## tetragonal Au2MnNb in P4/mmm, neutral niobium self-interstitial (Nb_i), 32-atom cell, μ_i = μ_i(pure element)
MACE-MPA-0 (machine-learned potential) results
formation energy: 3.3 eV

## monoclinic Ni4Ti3Ge2Si2 in C2/m, palladium replacing nickel (Pd_Ni), substituted fraction x = 1/12
PET-OMat-S (machine-learned potential) results
substitution energy: 0.3 eV

## Ti2TaMo3 in P3m1, (11-20) surface, 6.8 Å film
HSEsol results
density of states within about 0.2 eV of the Fermi level: 0.742 states/eV per atom

## GaAl3N2Sb2 in Cmm2, Se substituting for Sb, 1 in 8
DFT (r2SCAN) results
substitution energy: -1.1 eV

## HfNiSi3 in Cmmm, (010) surface, 10.1 Å film
r2SCAN+rVV10 results
work function: 5.5 eV

## trigonal Ti6NO in P-31c, neutral interstitial boron atom (B_i), simulation box of 64 atoms
MVS results
density of states within about 0.4 eV of the Fermi level: 0.548 states/eV per atom

## VSn2S5Se in Cm, sheet, 1 layer
r2SCAN+D3(BJ) results
remark: doubtful: it includes the strain energy of another functional's geometry
formation energy: -0.6 eV/atom

## NbWIr6 in P-6m2, neutral Ir vacancy (site 2 of 2), 24-atom cell, from the pure elements
DFT (PBEsol) results
formation energy: 2.9 eV

## hexagonal GaPd2Ba in P6_3/mmc, (10-10) face, 3.8 Å thick
r2SCAN+SOC results
density of states within about 0.2 eV of the Fermi level: 0.568 states/eV per atom

## monoclinic TaWAs3 in C2/m, (001) face, 8.0 Å thick
hybrid DFT (HSE06) results
calculated band gap: 0.0 eV

## monoclinic Mo3NbS4Se4 in Cm
DFT (r2SCAN) results
density of states within about 0.4 eV of the Fermi level: 0.295 states/eV per atom

## monoclinic WV9 in P2_1/m, (010) face, 6.3 Å thick
r2SCAN+SOC results
remark: doubtful: it includes the strain energy of another functional's geometry
surface energy: 2.8 J/m2

## tetragonal Ni2Nd2Mg in P4/mbm, (100) face, 3.7 Å thick
DFT (r2SCAN) results
magnetic moment: 1.5 μB/atom

## orthorhombic PbMg2Ba2Ge in Imma
PET-OMAD-S (machine-learned potential) results
formation energy: -0.5 eV/atom

## orthorhombic Ni2RhTa in Amm2, neutral vacancy on the nickel sublattice (V_Ni) (site 1 of 3), simulation box of 32 atoms
N12 results
density of states within about 0.4 eV of the Fermi level: 0.510 states/eV per atom

## L12 Ni3Ge in Pm-3m
DFT (LDA) results
density of states within about 0.4 eV of the Fermi level: 0.695 states/eV per atom

## monoclinic VNbSb4 in Cm, (010) face, 3.6 Å thick
DFT (r2SCAN) results
work function: 4.7 eV

## Zr6RuIn in R-3
r2SCAN+D3(BJ) results
density of states within about 0.4 eV of the Fermi level: 0.919 states/eV per atom

## monoclinic Au2Rh3IrLa4 in Cm
DFT (r2SCAN) results
transverse speed of sound in a polycrystal: 1.355 km/s
elastic Debye temperature: 159.8 K

## orthorhombic Y2SSe2 in Cmcm, neutral interstitial helium atom (He_i), simulation box of 30 atoms
HSEsol results
calculated widest gap near the Fermi level: 1.349 eV
calculated gap between filled and empty levels: 1.349 eV

## MgCN2, film, in (11-20) orientation,, ≈8-Å-thick layer
DFT (r2SCAN) results
calculated smallest direct gap: 3.970 eV

## tetragonal Zn2CoFe3Ti6 in I4mm
DFT (r2SCAN) results
remark: doubtful
density: 6.356 g/cm³
mean distance to the nearest neighbour: 2.593 Å
lattice constant a: 4.294 Å
lattice constant c: 18.26 Å
mean distance from Fe to its 8 nearest neighbours: 2.591 Å
mean distance from Co to its 8 nearest neighbours: 2.597 Å

## tetragonal WSi in P4/nmm, (110) face, 11.2 Å thick
DFT (PBEsol) results
surface energy: 2.6 J/m2

## monoclinic Al3GaN3P in Cm, neutral vacancy on the gallium sublattice (V_Ga) (next to 4 N), simulation box of 32 atoms
hybrid DFT (HSE06) results
remark: doubtful: the moment doesn't fit the electron count, so bands are partly filled on this k-mesh
calculated widest gap near the Fermi level: 0.635 eV
calculated gap between filled and empty levels: 0.000 eV
net spin moment of the cell: 2 μB
largest spin moment on one atom: 0.459 μB

## monoclinic Bi2Mn2Ca in P2_1/m
r2SCAN+rVV10 results
remark: not the ground state
magnetic moment: 1.7 μB/atom

## orthorhombic BiWSc2O8 in Cmmm
DFT (PBEsol) results
formation energy: -2.5 eV/atom

## monoclinic GeSi5C5Sn in P2, neutral vacancy on the carbon sublattice (V_C) (site 2 of 3), simulation box of 24 atoms
DFT (PBEsol) results
calculated gap between filled and empty levels: 0.000 eV

## V7W2Mo2 in C2/m
DFT (r2SCAN) results
shortest distance between two atoms: 2.573 Å

## rhombohedral Co5Rh2 in R-3m
DFT (PBEsol) results
formation energy: 0.1 eV/atom

## tetragonal AlPt3 in P4/mbm, lithium replacing aluminum (Li_Al), substituted fraction x = 1/8
hybrid DFT (HSE06) results
density of states within about 0.4 eV of the Fermi level: 0.440 states/eV per atom

## tetragonal Zn2AgPt2 in P4/mbm, (100) face, 11.0 Å thick
r2SCAN+SOC results
remark: doubtful: it includes the strain energy of another functional's geometry
surface energy: 1.6 J/m2

## cubic Mg4SiGeSe8 in F-43m
hybrid DFT (HSE06) results
volume: 22 Å³/atom